DFT results

Q: What does rev-vdW-DF2 give for MoSe2 [P-3m1]?
A: The volume is 20.3 Å³ per atom.

Q: What does HSE12s give for Ga3TiZr2 [P4/mmm]?
A: The volume is 17.9 Å³ per atom.

Q: What does r2SCAN-L give for Co2Al2Sn [P-3m1]?
A: The volume is 14.8 Å³ per atom.

Q: What does LDA give for HfNi2Zn [P4/mmm]?
A: The volume is 13.0 Å³ per atom.